| formula | symmetry | case | theory | remark | result |
|---|---|---|---|---|---|
| cubic AlAs (aluminum arsenide) | F-43m, No. 216 | PKA on the As sublattice, 4 Al nearest neighbours, 144-atom supercell at 0 K, initial velocity ~3° from [-1-1-1] and 3° from the vector to one of those neighbours, aimed to miss the Al atom 2.5 Å ahead by 0.1 Å | r²SCAN molecular dynamics | - | greatest kinetic energy of any other atom (after a recoil of 6.91 eV) 3.4 eV; greatest kinetic energy of any other atom (after a recoil of 8.29 eV) 4.2 eV; greatest kinetic energy of any other atom (after a recoil of 9.95 eV) 5.2 eV; greatest kinetic energy of any other atom (after a recoil of 10.9 eV) 5.8 eV; greatest kinetic energy of any other atom (after a recoil of 11.9 eV) 6.4 eV |
| (001)-oriented polar orthorhombic Hf0.5Zr0.5O2 (space group Pca2_1) between short-circuited titanium-terminated TiN(111) electrodes | - | 8 cation planes thick, ordered alloy, rock-salt TiN strained to fit the film, abrupt single-domain model, polarization counted from cubic fluorite, with Y in place of all the outermost cations and 1/2 O removed for each outermost cation at its top interface, polarized away from the top interface | RPBE on r²SCAN+rVV10 geometries | not checked against measurements; the film became distorted at an interface; the reference film became distorted at an interface | shift of the top interface's electron barrier from the stoichiometric interface's 0.87 eV |
| amorphous multicomponent oxide with In, Ga and Zn cations in a mole ratio of 3:1:1 | - | In atom (bonded to 5 O; 3.92 Å from the defect) at an O vacancy holding two H (charge 0; as two H on metals; the missing O was bonded to 3 In and 1 Zn; nearest metals In at 2.1 Å, In at 2.1 Å, Zn at 2.3 Å, In at 2.5 Å and Zn at 2.9 Å) | LAK on r²SCAN geometries | such values missed their lab check, which had only other elements; a learned potential made the glass | quadrupole coupling C_Q of ¹¹⁵In 392 MHz |
| diamond (C) | - | vacancy–Mg complex (V_C–Mg_C), lowest formation energy configuration for each q | HSE | the spin is unsure | transition level above valence band (0/-1) 2.36 eV; pressure coefficient of the transition level's height above the valence band (0/-1) 0 meV/GPa; pressure coefficient of the transition level's depth below the conduction band (0/-1) 5 meV/GPa |
| single Cr adatom supported on a WS2 monolayer sheet | - | - | rev-vdW-DF2 | the same calculation in r2SCAN+rVV10 missed its lab check on barriers; a closer site of lower spin may have been missed | hopping diffusion barrier in the easiest direction 0.197 eV |
| wz-ZnS | - | stress-free, lowest unconstrained path found for polarization reversal in 48 formula units | r²SCAN | not checked against measurements | switching barrier 80.9 meV per formula unit |
| O diffusion along the Σ17 (530)[001] symmetric tilt grain boundary in bcc Mo | - | - | GGA-PBEsol | the same calculation in r2SCAN missed its lab check | migration barrier of the interstitial O (along [001]) 1.13 eV; migration barrier of the interstitial O (along [3-50]) 1.31 eV |
| amorphous multicomponent oxide with In, Ga and Zn cations in a mole ratio of 4:1:1 | - | Zn atom (bonded to 3 O; to 4 O without the defect; 2.49 Å from the defect) at an O vacancy (charge 0; the missing O was bonded to 3 In and 1 Zn; nearest metals In at 1.9 Å, In at 2.2 Å, Zn at 2.5 Å, In at 2.6 Å and Ga at 3.2 Å) | r²SCAN | such values missed their lab check; a learned potential made the glass | quadrupole coupling C_Q of ⁶⁷Zn 53.9 MHz; field-gradient asymmetry η 0.28 |
| cubic GaAs | - | interstitial W atom, charge +3, spin 3/2, about Td symmetry, nucleus: Ga with 4 As at 2.43 to 2.51 Å, 4.73 Å from the atom with the most spin, mean of 12 alike | HSE | the isotropic part lacks core polarization | isotropic ⁶⁹Ga hyperfine coupling a 2.21 MHz; axial ⁶⁹Ga hyperfine coupling b (A∥ = a + 2b) 0.37 MHz |
| polar orthorhombic (Pca21) HfO2 with Gd on 12.5% of the cation sites and compensating vacancies on 3.12% of the O sites | - | (001) film at -2% biaxial strain, one quasi-random Hf28Gd4O62 cell, uniform polarization reversal through the tetragonal structure | GGA-PBEsol | not checked against measurements | switching barrier 41.6 meV per formula unit; energy of the reversed state relative to the start, with the dopants left in place 39.1 meV per formula unit; spontaneous polarization (half the charge switched along c) 40.8 μC/cm² |
| trigonal Ni2Al3 intermetallic | P-3m1, No. 164 | Al-site Ti, most favorable crystallographically distinct site, rich conditions limited only by the pure elements or spontaneous vacancies, no other intermetallics or compounds included | optB86b-vdW on r²SCAN geometries | not checked against measurements | solution energy (Ni-rich, Ti from bulk Ti) -0.34 eV; solution energy (Al-rich, Ti from bulk Ti) 0.69 eV |
| Cu(P(CH3)3)Cp adsorbed on Al/Cu-terminated η2-CuAl(001) (axes b < c < a) | - | - | rev-vdW-DF2 | - | shortest bond from adsorbate Cu to surface Al 2.46 Å; shortest bond from adsorbate Cu to surface Cu 2.61 Å; shortest bond from adsorbate C to surface Al 2.21 Å; Cu-P bond length within the adsorbate 2.32 Å; longest C-P bond length within the adsorbate 1.84 Å; longest C-C bond length within the adsorbate 1.46 Å |
| orthorhombic TiSi (titanium silicide) | Pnma, No. 62 | Si-site Mo, chemical potentials bounded by the elemental phases or spontaneous vacancy formation, competing compounds not considered | optB86b-vdW on r²SCAN geometries | not checked against measurements | solution energy (Ti-rich, Mo from bulk Mo) 1.29 eV; solution energy (Si-rich, Mo from bulk Mo) 2.83 eV |
| cubic Ir | Fm-3m, No. 225 | Mg randomly substituted for Ir, N_defects/N_sites = 12.0/100 | GGA-PBEsol | - | density of states at the Fermi level 0.86 states/(eV atom) |
| (101)-oriented alpha-cristobalite SiO2 with 4.9 Q3 Si-OH surface sites per nm² | - | band of the bend of OH bonded to Si (mixed with the Si-O stretch of OH bonded to Si; the higher in wavenumber of 2 such; one mode per cell) at the reacting site after the step La-O-H* + HfCl4 → La-O-HfCl3* + HCl (earlier: LaCp3 binds at O-H and loses Cp as CpH, then H2O replaces the grafted group's Cp with OH, releasing CpH (twice)), cell area 1.6 nm² | rev-vdW-DF2 | such values missed their lab check in r2SCAN+rVV10; the product may have lower forms | harmonic wavenumber 953 cm-1 |
| amorphous Ta3N5 | - | reaction Ta-N + H2 → Ta-H + H-N of one molecule with one Ta-N bond, at one 2.18 Å bond picked as typical, with the attacked Ta bonded to 6 N, and the leaving N to 3 Ta at angles of 92° and 95° to the bond | PBE0-D3(BJ) on r²SCAN+rVV10 geometries | a learned potential made the glass; the attacked bond doesn't fully break | calculated gap of the cell at Γ (at the transition state) 2.98 eV; calculated gap of the cell at Γ (in the product) 2.95 eV |
| bare rutile TiO2(110) | - | reaction H2S → SH* + H* (dissociative adsorption), 1.15 nm² cell | HSE06-D3(BJ)//r²SCAN+rVV10 | not checked against measurements; sensitive to the slab's thickness | adsorption energy before reaction (negative if bound) -0.90 eV; reaction energy (from the separated reactants to the product) -1.15 eV |
| H out-diffusion at the stepped Ru(10-15) surface | - | H adlayer at 9.9 at./nm² (10 at./cell), only the most weakly held atom starting below the surface, from its energetically preferred site within a depth of 2.15 Å to its preferred surface site | RPBE on rescaled rev-vdW-DF2 geometries | not checked against measurements | overall barrier (without zero-point energy) 0.33 eV |
| SnO2 (P42/mnm) heavily doped with I to 1.7×10²¹ cm⁻³ (3.12% substitution of O) | - | neutral dopant superlattice, lattice fixed at the undoped r2SCAN value, C_s site, without SOC | LAK on r²SCAN geometries | not checked against measurements; the host is distorted throughout the cell; another form is close in energy, and other methods may prefer it | calculated mean energy of the I p level in the gap (above the valence band edge) 0.45 eV; calculated bottom of the I p level in the gap (above the valence band edge) 0.28 eV; calculated top of the I p level in the gap (above the valence band edge) 0.55 eV; filling of the I p level in the gap 100 %; share on I of the I p level in the gap 32 % |
| the gas-phase ligand exchange W((CH3)3CN)2(N(CH3)2)2 + BH3 → WH((CH3)3CN)2(N(CH3)2) + BH2N(CH3)2 | - | - | PBE0-D3(BJ)//ωB97X-D3(BJ) | not checked against measurements | transition-state enthalpy at 298 K (relative to the separated reactants, singlet path, step 2 of 2) -101.2 kJ/mol |
| perovskite SrHfO3 with 1 substitutional In_Hf and 1 interstitial H in 8 formula units | - | lowest-energy configuration found, zero stress, space group P1 | r²SCAN+rVV10 | not checked against measurements | share of O in the valence band edge 0.87; share of In in the valence band edge 0.08; share of Hf in the conduction band edge 0.85; share of Sr in the conduction band edge 0.09; share of O in the conduction band edge 0.06 |
| P substituting for Si at the coincidence interface of Si-terminated NiSi2(111) with Si-terminated 3C-SiC(111) | - | substituting for Si 1.0 Å from the interface plane, one solute atom per 1.13 nm², matched at 9:13 surface cells, rotated by 13.9°, SiC strained by 2.9% and 2.9% | r²SCAN | not checked against measurements; an idealized interface, with no sites tried inside the SiC | segregation energy from a substitutional site in bulk NiSi2 (negative if bound) -0.58 eV |
| lanthanum and tantalum co-doped HfO2, antipolar orthorhombic phase (Pbca), at 6.25% and 6.25% of cation sites, respectively | - | coherent with the (001) plane of the polar phase at +2% biaxial strain, in its own most stable orientation, one SQS supercell (Hf28La2Ta2O64) | r²SCAN+rVV10 | - | effective coordination number of La 6.8; mean bond length of La 2.388 Å; effective coordination number of Hf 6.7; mean bond length of Hf 2.150 Å; effective coordination number of Ta 6.7; mean bond length of Ta 2.063 Å |
| non-crystalline In-Ga oxide of metal composition In:Ga = 1:2 | - | O atom (bonded to 1 In and 3 Ga at 1.88 to 2.30 Å), quenched sample no. 4, free of defects | LAK on r²SCAN geometries | such values missed their lab check; a learned potential made the glass | quadrupole coupling C_Q of ¹⁷O 2.77 MHz |
| w-AlN | - | H–Ti complex (H_i–Ti_Al), M_tot = 1 μ_B at q = +1, M_tot = 0 μ_B at q = 0, metastable state at q = +1 | r²SCAN | one charge is never the lowest (negative U); this method missed its lab check | transition level above valence band (+1/0) 0.80 eV; transition level below conduction band (+1/0) 4.11 eV |
| C_O-F complex near the a-SiO2/a-InGaZnO4 interface | - | distance from interface 1 into the amorphous InGaZnO4: 1.7 Å | HSE | one site in one model; includes a wider rearrangement of the stack; not checked against measurements | binding energy (positive if bound) relative to a free F atom (charge +2 before and after) 2.13 eV; binding energy (positive if bound) relative to a free F atom (charge +1 before and after) 3.33 eV |
| HfZrO4 | Pc | C on O's site next to La on Zr's site, an ordered alloy, in its lowest form at each charge | r²SCAN | its two charges lie on unlike sites or axes; not checked against measurements | transition level above valence band (0/-1) 2.55 eV; pressure coefficient of the transition level's height above the valence band (0/-1) 5 meV/GPa; pressure coefficient of the transition level's depth below the conduction band (0/-1) 8 meV/GPa |
| phosphosilicate glass with one P to eight Si (modelled as Si32P4O74) | - | reaction P-O + CH3OH → P-OCH3 + H-O of one molecule with one P-O bond, at one 1.58 Å bond picked as typical, with the attacked P bonded to 4 O, and the leaving O to 2 P at an angle of 132° to the bond | PBE0-D3(BJ) on r²SCAN+rVV10 geometries | the same calculation in r2SCAN+rVV10 missed its lab check on reaction energies; the glass is a bond-switching model | reaction energy (from the free gas and the empty glass, negative if favourable) 0.01 eV |
| 5-atom Al cluster on bare C54-TiSi2(001) | - | lowest-energy geometry found, no chemical reaction with the support | GGA-PBEsol | the same calculation in r2SCAN+rVV10 missed its lab check; the thin slab distorts; the surface is metastable, as it has a lower form | energy per atom relative to the bulk metal -0.03 eV; binding energy per atom against free atoms (positive if bound) 3.84 eV; energy to split into adsorbed clusters of 3 and 2 atoms 0.31 eV |
| Ti-N bond breaking by aqueous H2SO4 etchant on surface-oxidized Ti nitride (surface cluster model Ti(OH)3-NHTi(OH)3) | - | 3 additional explicit water molecules, 1 M preassociated etchant, incoming ligand binds to the metal first | ωB97M-V/SMD//B3LYP-D4 | this method missed its lab check; the change with temperature is unreliable; the metal has fewer neighbors than in many solids, so may react far more easily than its film; the metal may hold too few waters; ωB97M-V's barriers on metals are below measured ones; forms with a further bridge, which can be much lower, were left out | Gibbs energy barrier at 80 °C (largest rise from the reactants or any minimum reached first) 28.7 kJ/mol; log10 of the Eyring rate per bond in s⁻¹ (80 °C, 1 mol/L of preassociated etchant) 8.6; Gibbs energy barrier at 160 °C (largest rise from the reactants or any minimum reached first) 27.6 kJ/mol; log10 of the Eyring rate per bond in s⁻¹ (160 °C, 1 mol/L of preassociated etchant) 9.6 |
| clean (2 × 1) Ge(001) surface | - | band of the symmetric As-H stretch of AsH2 bonded to Ge (one mode per cell) at the reacting site after the step AsH3(g) → AsH2* + H* (at the two atoms of one dimer (bare Ge and bare Ge)), cell area 2.6 nm² | r²SCAN+rVV10 | the product may have lower forms | mean length of the stretching bonds 1.526 Å; Cartesian force constant between the bond's two atoms (along the bond) 16.4 eV/Å² |
| bare NiAl(110) | - | ordered monolayer of the thiol C18H38S (R-SH → RS* + ½ H2, R = octadecyl), 4.33 molecules per nm², 1 per cell | rev-vdW-DF2 | - | number of gauche bonds in the tails 0 per cell; mean number of bonds to the surface 3 per molecule; mean bond length from the molecule's S to the surface's Ni 2.27 Å; bond length from the molecule's S to the surface's Al 2.65 Å |